Computed values

At the Boltzmann equation in r2SCAN level, CrTiVSe4 (space group Cm) (remark: without scattering by spins) shows a lattice thermal conductivity anisotropy ratio κ_max/κ_min at 300 K (BTE, r2SCAN) of 1.40, a κ_lat along the lowest-conductivity axis (T = 300 K, BTE, r²SCAN) of 5.06 W m⁻¹ K⁻¹ and a r²SCAN-calculated mean κ_ph at 300 K of 6.03 W m⁻¹ K⁻¹.